Simulation summary

F_N-Mn_Ga in hexagonal gallium(III) nitride (charge +2, spin 2, about Cs symmetry, nucleus: Ga with 4 N at 1.93 to 1.97 Å, 3.02 Å from the atom with the most spin, mean of 2 alike) was studied in r²SCAN on HSE06 geometries, where its quadrupole coupling eQVzz/h of ⁶⁹Ga equals 9.53 MHz and its net spin on the atom (in its Voronoi cell) equals 0.012 electrons.